Computed values

Formula & Symmetry & Method & Size of the spin moment per tungsten atom with spin-orbit interaction included [μB] & net spin magnetic moment including spin–orbit interaction [μB per formula unit] \\
\hline
RbWF6 & P-1 & r²SCAN+U & 0.43 & 0.96 \\